Computed values

Experimentally, TiO2 (anatase, I41/amd) has an electron mass of 1 m_e (single crystal). PBE predicts that baddeleyite-type TiO2 [P21/c] (remark: doubtful) has a mean electron mass of 2.39 electron masses.
r2SCAN predicts that SnTiBa2O6 [Pmm2] (-0.8% uniaxial strain parallel to [001]) has a mean electron mass of 1.43 electron masses.
PBE gives ferroelectric TaLiO3 [R3c] ((0001) plane strained biaxially by +2.4%, remaining dimensions unchanged) a mean electron mass of 1.02 electron masses.
vdW-DF2 gives ZnSiN2 [R-3m] a mean electron mass of 0.41 electron masses.
PBE+D3(BJ) predicts that Cs2Te3 [Cmc21] (shear strain of +0.75% between the [100] and [010] directions) has a mean electron mass of 0.45 electron masses.
GFN1-xTB (tight binding) gives GeSi2N4 [Pm] (biaxial ε∥ = +3%, (001) plane) a mean electron mass of 0.79 electron masses.
Experimentally, SiC (α, P63mc) has an electron mass of 0.62 m_e (weighted average over directions). PBE predicts that SiC [P3m1] has a mean electron mass of 0.34 electron masses.
GLLB-SC gives Al5InSb6 [P31m] (biaxial ε∥ = +2.4%, (10-10) plane) (remark: doubtful) a mean electron mass of 0.31 electron masses.